According to PBEsol, Hg3BeS4 (P-43m) (-1.2% biaxial strain in the (001) plane) has a volume of 22.0 Å³/atom. According to GFN1-xTB (tight binding), In7P4As3 (R3m) (R3m order with 14% unlike pairs) has a volume of 27.2 Å³/atom. At the PBEsol level, La2BaO4 (Cmcm) (+1.5% uniaxial strain along [100]) shows an energy relative to the unstrained cell of 1.842 meV/atom and a uniaxial stress, positive in tension of 2.341 GPa. At the MACE-MPA-0 (machine-learned potential) level, ScBi (Pm-3m) shows a volume of 25.8 Å³/atom. At the optB88-vdW level, PtGe2SSe2 (P3m1) shows a volume of 21.1 Å³/atom. According to r2SCAN, AuCs3Ge4 (Pmmn) (-0.5% uniaxial strain along [010]) has an energy relative to the unstrained cell of 0.112 meV/atom and a uniaxial stress, positive in tension of -0.113 GPa. At the PBE+U level, VCuCs2O4 (Cmc21) shows a formation energy of -2.00 eV/atom. At the PET-MAD-S 1.6 (machine-learned potential) level, PdSi2 (C2/m) shows a volume of 15.7 Å³/atom.